crystal	symmetry	system	theory	remark	¹⁷O nuclear quadrupole coupling e²Qq/h [MHz]	η_EFG
ordered Hf0.5Zr0.5O2	Pc	yttrium–hydrogen complex (Y(Zr)–H(i)), polar orthorhombic phase, Hf and Zr in alternate (001) planes, charge -1, spin 1/2, about C1 symmetry, nucleus: O with 2 Hf at 2.13 to 2.28 Å and 2 Zr at 2.14 to 2.21 Å, 2.21 Å from the atom with the most spin	HSE06	this charge is never the stable one; the sign means little, as η is near 1	1.27	0.95